Simulation summary

## (101) face of alpha-cristobalite SiO₂ carrying 4.9 hydroxyls per square nanometre as single silanols, C atom (in C7H12NZr; bonded to 3 H and N; one of 2 alike) of the adsorbed product of the step O-Zr(C5H5)(NMe2)2* → O-ZrH(C5H5)(NMe2)* + MeN=CH2 (earlier: ZrCp(NMe2)3 binds at O-H and loses NMe2 as HNMe2), surface coverage 0.61 nm⁻²
HSE06 ΔSCF on r2SCAN+rVV10 geometries results
remark: not checked against measurements; the product may have lower forms
C 1s core-level shift (CLS) referenced to C with 3 H and one N as bonded neighbors in an isolated ZrCp(NMe2)3 molecule: 0.05 eV

## metathesis reaction CrO₂Cl₂ + AlH₃ → CrH(O)₂Cl + AlH₂Cl in the gas phase
transition-state theory with Eckart tunneling on ωB97M-V//ωB97X-D3(BJ) results
remark: not checked against measurements; overstated, as the saddle lies below the reactants; the pair may be trapped as a complex
log₁₀ reaction probability per collision (100 °C, high-pressure limit): -2.0
log₁₀ reaction probability per collision (200 °C, high-pressure limit): -2.4
log₁₀ reaction probability per collision (300 °C, high-pressure limit): -2.6
log₁₀ reaction probability per collision (400 °C, high-pressure limit): -2.8

## orthorhombic Pca2_1 Hf₀.₅Zr₀.₅O₂ with Gd and Ge on 12.5% and 6.25% of the cation sites and compensating V_O on 3.12% of the O sites, cell and ions relaxed to zero stress, single Hf₁₃Zr₁₃Gd₄Ge₂O₆₂ SQS cell
DFT (LDA) results
remark: not checked against measurements
Hill-averaged bulk modulus: 203 GPa
polycrystalline shear modulus in the Hill approximation: 79 GPa

## an extra Ru atom in amorphous Si2N2O, charge +3, Fermi level at mid-gap, mean over cells' lowest sites
HSE06 on r2SCAN geometries results
remark: not checked against measurements; a learned potential made the glass; the guest binds to a flaw of the glass in some cells
solution energy relative to a free Ru atom: 1.94 eV

## clean (0001) surface of ruthenium, RuO4 adsorbed on a full inhibitor layer of methanethiol (bound by MeSH → CH3S* + ½ H2; 6.3 per nm²), less one molecule per cell,, supercell area of 1.57 nm²
transition-state theory on rev-vdW-DF2//r2SCAN+rVV10 results
remark: not checked against measurements; the inhibitors move aside, over an unknown barrier; with estimated vibrations
activation energy of non-dissociative desorption at 250 °C (Arrhenius): 3.02 eV
log10(k_des/s⁻¹) for molecular desorption at 150 °C: -18.3
log10(k_des/s⁻¹) for molecular desorption at 250 °C: -11.4
log10(k_des/s⁻¹) for molecular desorption at 350 °C: -6.7

## the gas-phase abstraction GeH4 + H → GeH3 + H2
transition-state theory with Eckart tunneling on PW6B95-D3(BJ)//ωB97X-D3(BJ) results
log₁₀ of the rate coefficient in cm³ molecule⁻¹ s⁻¹ at 100 °C in the high-pressure limit: -10.3
log₁₀ of the rate coefficient in cm³ molecule⁻¹ s⁻¹ at 200 °C in the high-pressure limit: -10.2
log₁₀ of the rate coefficient in cm³ molecule⁻¹ s⁻¹ at 300 °C in the high-pressure limit: -10.0
log₁₀ of the rate coefficient in cm³ molecule⁻¹ s⁻¹ at 400 °C in the high-pressure limit: -9.9

## HfF₄(100) surface with one added formula unit of HfF₄, reaction Hf* + F* + H2(g) → HfH* + HF(g) at the added Hf atom (originally bonded to 6 F), cell area 1.52 nm²
ωB97M-V//r2SCAN+rVV10 results
remark: not checked against measurements
reaction energy for uptake of the ligand: 1.95 eV

## Y-doped wurtzite AlN with Y on 16.7% of cation sites, filling adjacent (0001) planes one after another, monodomain state, Al₄₀Y₈N₄₈ cell at its equilibrium lattice parameters
DFT (r2SCAN) results
remark: not checked against measurements
piezoelectric stress coefficient e33: 1.27 C m⁻²
piezoelectric stress coefficient e31: -0.43 C m⁻²
piezoelectric stress coefficient e15: -0.61 C m⁻²
clamped-film piezoelectric coefficient e31,f: -0.89 C m⁻²

## bare NiAl(110), C atom (bonded to 3 H and C) of intact adsorbed acetic acid, coverage 1.08 per nm²
r2SCAN ΔSCF on r2SCAN+rVV10 geometries results
remark: not checked against measurements; at best metastable, as a reacted form is lower; the hole is probably overscreened in this small cell; a charge-transfer final state, so the main line may lie higher
C 1s XPS chemical shift vs. C bonded to 3 H and C in AcOH vapor with the adsorbate-free substrate's work function added: -0.32 eV
screening contribution to the C 1s binding energy shift with respect to C bound to 3 H and C in gaseous AcOH (adsorbate-free surface work function added): -1.73 eV

## bare (001) surface of C54-TiSi₂, C atom (bonded to H, 2 C and Co, and to Ti of the surface; C-C 1.43 Å, C-Co 2.16 Å, C-surface Ti 2.33 Å) of intact adsorbed CoCp2, surface coverage 0.64 nm⁻²
r2SCAN ΔSCF on r2SCAN+rVV10 geometries results
remark: not checked against measurements; the thin slab distorts; the surface is metastable, as it has a lower form; partly dissociated, with a bond stretched by over 18%
C 1s chemical shift from carbon bonded to 4 H in the free CH₄ molecule, vacuum-referenced by adding the adsorbate-free surface's work function: -2.47 eV
carbon 1s chemical shift (initial-state part, relative to carbon bonded to 4 H in CH₄ vapour, after adding the work function of the surface without adsorbates): 1.46 eV
C 1s binding-energy shift due to final-state effects, relative to carbon bonded to 4 hydrogen atoms in gaseous CH₄, after adding the work function of the surface without adsorbates: -3.93 eV

## a-Ta₂O₅ slab with 4.7 surface OH per nm², reaction O-H* + Mo(NtBu)2(NMe2)2 → O-Mo(NtBu)(NHtBu)(NMe2)2* (Mo(NtBu)2(NMe2)2 = bis(tert-butylimido)bis(dimethylamido)molybdenum), supercell area of 1.27 nm²
rev-vdW-DF2//r2SCAN+rVV10 results
remark: r2SCAN+rVV10 missed its lab check on barriers; crowded by its periodic images; one patch of a glass that a learned potential made; the slab has a lower form
ΔE‡ relative to the separated reactants: -1.07 eV

## the (433) twin boundary in C11b WSi2
RPBE results
remark: not checked against measurements
γGB: 1.616 J m-2